First-principles data

## Ba3Ge4 [Cmmm], neutral Ge interstitial, 28-atom cell, Ba-rich
PBEsol results
defect formation energy: 1.70 eV

## W3MoMn8 [P3m1], neutral W-on-Mn antisite (site 1 of 4), 36-atom cell, from the pure elements
r²SCAN+rVV10 results
defect formation energy: 0.89 eV

## GaAlPAs [No. 156], neutral As-on-Al antisite defect (AsAl), 36-atom cell, from the pure elements
HSE06 results
remark: doubtful: it includes the strain energy of another functional's geometry
defect formation energy: 2.98 eV

## Ti$_{2}$Mo$_{8}$Ge$_{3}$Si$_{3}$ [No. 1], neutral Ge monovacancy (VGe) (next to 2 Ge and 8 Mo), 32-atom cell, from the pure elements
r²SCAN+SOC results
remark: doubtful: it includes the strain energy of another functional's geometry
defect formation energy: 0.72 eV

## Ta5WAl2C4 [P-3m1], neutral Ta interstitial, 48-atom cell, from the pure elements
PBEsol results
remark: doubtful: the cells may differ in a second way, such as a distortion that only some of them made, so their differences needn't come from the stated change
defect formation energy: 2.76 eV

## Ba$_{5}$Pt$_{2}$In [No. 69], neutral Ba monovacancy (VBa) (14-fold site), 32-atom cell, from the pure elements
r2SCAN results
defect formation energy: 0.35 eV

## W$_{3}$Mo$_{3}$Al$_{2}$ [No. 155], neutral Mo monovacancy (VMo), 32-atom cell, from the pure elements
rSCAN results
remark: doubtful: it includes the strain energy of another functional's geometry
defect formation energy: 3.76 eV

## Ti$_{4}$P$_{3}$ [No. 220], neutral Ti monovacancy (VTi), 28-atom cell, P-rich
HSE06 results
remark: doubtful: it includes the strain energy of another functional's geometry
defect formation energy: -0.01 eV

## Nb$_{4}$InC$_{2}$O [No. 187], neutral Nb monovacancy (VNb) (6-fold site), 32-atom cell, from the pure elements
TM results
remark: doubtful: it includes the strain energy of another functional's geometry
defect formation energy: 1.32 eV

## V2Al3 [C2/m], neutral Al vacancy (12-fold site), 30-atom cell, V-rich
PET-OMAD-S (machine-learned potential) results
defect formation energy: 1.96 eV

## SrBiAsO5 [P-1], neutral Sr vacancy, 32-atom cell, from the pure elements
LDA results
remark: doubtful: it includes the strain energy of another functional's geometry
defect formation energy: 11.54 eV

## zincblende zinc polonide, neutral F interstitial defect ($\mathrm{F_{i}}$), 32-atom cell, Zn-rich
PBEsol results
defect formation energy: -2.03 eV

## In$_{3}$Sn [No. 221], neutral C interstitial defect ($\mathrm{C_{i}}$), 32-atom cell, In-rich
PBEsol results
remark: doubtful
defect formation energy: 2.76 eV

## Mg$_{3}$Ga [No. 187], neutral H interstitial defect ($\mathrm{H_{i}}$), 48-atom cell, Mg-rich
PBEsol+D3(BJ) results
remark: doubtful: it includes the strain energy of another functional's geometry
defect formation energy: -0.03 eV

## Y$_{2}$IrPt$_{3}$Al$_{4}$ [No. 115], neutral Pt-on-Ir antisite defect (PtIr), 40-atom cell, from the pure elements
PET-OMAD-S (machine-learned potential) results
defect formation energy: -0.49 eV

## neptunium diarsenide [No. 129], neutral As monovacancy (VAs) (5-fold site), 24-atom cell, Np-rich
MACE-MPA-0 (machine-learned potential) results
defect formation energy: 1.04 eV

## ZrTi$_{4}$N$_{2}$ [No. 166], neutral Ti monovacancy (VTi) (site 1 of 2), 28-atom cell, from the pure elements
MS-B86bl results
remark: doubtful: it includes the strain energy of another functional's geometry
defect formation energy: 3.00 eV

## InAl7P3As5 [Cm], neutral P vacancy (next to 2 Al and 2 In), 48-atom cell, from the pure elements
LDA results
remark: doubtful: it includes the strain energy of another functional's geometry
defect formation energy: 3.29 eV

## LaScNi2Sn2 [C2/m], neutral Ni vacancy, 24-atom cell, from the pure elements
SevenNet-l3i5 (machine-learned potential) results
defect formation energy: 0.87 eV

## Ta$_{3}$NbTi$_{2}$C$_{6}$ [No. 156], neutral Ta monovacancy (VTa) (site 1 of 3), 48-atom cell, from the pure elements
r²SCAN+SOC results
remark: doubtful: it includes the strain energy of another functional's geometry
defect formation energy: 4.26 eV

## In$_{5}$As$_{3}$S$_{3}$ [No. 6], neutral In monovacancy (VIn) (next to 3 As and 1 S), 33-atom cell, from the pure elements
optB88-vdW results
remark: doubtful: it includes the strain energy of another functional's geometry
defect formation energy: 3.03 eV

## LiAg$_{3}$I$_{4}$ [No. 121], neutral Li-on-Ag antisite defect (LiAg) (site 1 of 2), 32-atom cell, from the pure elements
vdW-DF3-opt1 results
remark: doubtful: it includes the strain energy of another functional's geometry
defect formation energy: -2.15 eV

## Rh$_{2}$CoAl$_{3}$ [No. 123], neutral Al monovacancy (VAl) (14-fold site), 24-atom cell, from the pure elements
LDA results
defect formation energy: 3.17 eV

## MnPd$_{7}$ [No. 225], neutral H interstitial defect ($\mathrm{H_{i}}$), 32-atom cell, Pd-rich
HSE06 results
remark: not the ground state; doubtful: it includes the strain energy of another functional's geometry
defect formation energy: 0.05 eV

## K$_{2}$Na$_{3}$AuO$_{4}$ [No. 12], neutral K interstitial ($\mathrm{K_{i}}$), 30-atom cell, from the pure elements
HSE06 results
remark: doubtful: it includes the strain energy of another functional's geometry
defect formation energy: 1.87 eV

## Ti$_{6}$ZnBi [No. 187], neutral Ti monovacancy (VTi) (site 1 of 2), 24-atom cell, from the pure elements
rSCAN results
remark: doubtful: it includes the strain energy of another functional's geometry
defect formation energy: 1.35 eV

## Sc$_{6}$Sb$_{5}$Se [No. 12], neutral O interstitial defect ($\mathrm{O_{i}}$), 36-atom cell, from the pure elements
r2SCAN results
defect formation energy: -2.63 eV

## Cu$_{2}$SiTe$_{3}$ [No. 8], neutral Cu-on-Si antisite defect (CuSi), 30-atom cell, from the pure elements
r²SCAN+SOC results
remark: doubtful: it includes the strain energy of another functional's geometry
defect formation energy: -0.18 eV

## Ag5InF8 [I-4], neutral O interstitial, 28-atom cell, from the pure elements
r²SCAN+D3(BJ)-ATM results
defect formation energy: 1.88 eV

## In6AlP2As5 [Cm], neutral Al-on-P antisite (next to 4 In), 42-atom cell, from the pure elements
rMS-RPBEl results
remark: doubtful: it includes the strain energy of another functional's geometry
defect formation energy: 2.62 eV

## Sc4Cu2ZnAl [R-3m], neutral Cu vacancy, 32-atom cell, from the pure elements
PBEsol results
defect formation energy: 1.43 eV

## TaWS$_{4}$ [No. 59], neutral S monovacancy (VS) (next to 2 Ta and 1 W), 24-atom cell, from the pure elements
rVV10 results
defect formation energy: 3.15 eV